Calculated properties

Na5MnO4 (Pmn21, No. 31), (100) surface plane, NaMnO2-terminated, with Na beneath, from the bulk band edges by HSE06 → CBM depth below vacuum 1.46 eV
hexagonal WSi2 (P6222), (10-11) surface, ending in Si over WSi, from the bulk band edges by r2SCAN → CBM depth below vacuum 4.37 eV
Mg4P6ON12 (I-43m, No. 217), (100) surface plane, terminated by half a layer of P, with Mg2N4 beneath, from the bulk band edges by r2SCAN → CBM depth below vacuum 2.13 eV
BaNd2NiO5 (Immm, No. 71), (100) surface plane, BaNd2NiO5-terminated, with BaNd2NiO5 beneath, from the bulk band edges by r²SCAN+U (remark: 4f levels left out) → CBM depth below vacuum 1.34 eV
KAgSe (P4/nmm), (100) surface, ending in KAgSe over KAgSe, from the bulk band edges by HSE06 → CBM depth below vacuum 2.82 eV
CuInSeS (Cc, No. 9), (110) surface plane, Se-terminated, with In beneath, from the bulk band edges by r2SCAN → CBM depth below vacuum 4.85 eV
Cd3Se2S (Cc, No. 9), (13-3) surface plane, Cd3Se2S-terminated, with Cd3Se2S beneath, from the bulk band edges by r²SCAN+rVV10 → CBM depth below vacuum 4.93 eV
C10H12Br10S8 (P-1), (121) surface, ending in H over H and C3H2S4Br4, from the bulk band edges by HSE06 → CBM depth below vacuum 3.90 eV
CoZr2S4 (Cm), (40-1) surface, ending in 2 S over 2 Zr, from the bulk band edges by r2SCAN → CBM depth below vacuum 4.84 eV
Li3AuS2 (Ibam), (011) surface, ending in half a plane of Li over S, from the bulk band edges by HSE06 → CBM depth below vacuum 2.73 eV
SrCaSe2 (R-3m), (10-17) surface, ending in half a plane of Ca over Se, from the bulk band edges by HSE06 → CBM depth below vacuum 1.93 eV
Bi2TeO6 (Cmce), (110) surface, ending in O over Bi, from the bulk band edges by HSE06 → CBM depth below vacuum 4.80 eV
t-barium tin tetrafluoride, (001) surface plane, Sn-terminated, with 2 F beneath, from the bulk band edges by HSE06 → CBM depth below vacuum 1.87 eV
Zr(C2O4)(OH)2 (C2/c, No. 15), (11-1) surface plane, H-terminated, with O beneath, from the bulk band edges by HSE06 → CBM depth below vacuum 3.23 eV
Ba2MgMoO6 (Fm-3m), (110) surface, ending in 2 O over Ba2MgMoO2, from the bulk band edges by HSE06 → CBM depth below vacuum 3.37 eV
SnO(SO4) (C2/c, No. 15), (010) surface plane, terminated by 2 O, with S, 2 O, O and 2 Sn beneath, from the bulk band edges by r2SCAN → CBM depth below vacuum 7.36 eV
SrZnPF (P4/nmm, No. 129), (101) surface plane, Sr-terminated, with ZnF beneath, from the bulk band edges by r2SCAN → CBM depth below vacuum 1.51 eV
CaFe2O(BO3)2 (R32, No. 155), (0001) surface plane, terminated by half a layer of Ca, with O3B beneath, from the bulk band edges by HSE06 → CBM depth below vacuum 1.21 eV
HfZrS6 (Pm), (001) surface, ending in 2 S over Zr, from the bulk band edges by HSE06 → CBM depth below vacuum 4.47 eV
Sr3Ta2O8 (C2/c, No. 15), (001) surface plane, terminated by half a layer of Sr, with O beneath, from the bulk band edges by r2SCAN → CBM depth below vacuum 1.02 eV
CrO(SeO4) (P-1, No. 2), (100) surface plane, terminated by half a layer of O, with Se, O, half a layer of O and O beneath, from the bulk band edges by r2SCAN → CBM depth below vacuum 8.24 eV
NiSi64 (P-43m, No. 215), (111) surface plane, terminated by 16 Si, with 16 Si, 16 Si, 16 Si and Ni beneath, from the bulk band edges by r2SCAN → CBM depth below vacuum 4.65 eV
Zn3Mn3O8 (C2/m, No. 12), (20-1) surface plane, Zn-terminated, with O beneath, from the bulk band edges by r2SCAN → CBM depth below vacuum 5.15 eV
Gd3Y13O24 (C2, No. 5), (001) surface plane, YO3-terminated, with 2 Y beneath, from the bulk band edges by HSE06 → CBM depth below vacuum 0.20 eV
CdZnSi2As4 (I-4), (001) surface, ending in half a plane of As over CdSi, from the bulk band edges by r2SCAN → CBM depth below vacuum 4.08 eV
Cu2InGaTe4 (I-42m, No. 121), (101) surface plane, terminated by half a layer of In, with Te beneath, from the bulk band edges by r²SCAN+rVV10 → CBM depth below vacuum 4.69 eV
Hg2CdS3 (Cmc21, No. 36), (110) surface plane, Hg2S2-terminated, with HgCdS2 beneath, from the bulk band edges by r²SCAN+rVV10 → CBM depth below vacuum 4.90 eV
LiGdCl4 (I41/a, No. 88), (112) surface plane, terminated by half a layer of Cl, with Cl, half a layer of Cl and Cl beneath, from the bulk band edges by HSE06 → CBM depth below vacuum 3.28 eV
Ca2Hf7O16 (R-3, No. 148), (11-23) surface plane, terminated by 5 O, with 3 O beneath, from the bulk band edges by r2SCAN → CBM depth below vacuum 1.92 eV
LiSrP3O9 (P-1, No. 2), (001) surface plane, O-terminated, with P, O, O and 2 O beneath, from the bulk band edges by r2SCAN → CBM depth below vacuum 3.53 eV
gasparite-(La) (lanthanum orthoarsenate), (011) surface plane, O-terminated, with O and LaAs beneath, from the bulk band edges by r2SCAN → CBM depth below vacuum 2.48 eV
LiMnVF6 (P42nm, No. 102), (100) surface plane, terminated by 3 F, with LiMnV beneath, from the bulk band edges by HSE06 → CBM depth below vacuum 4.02 eV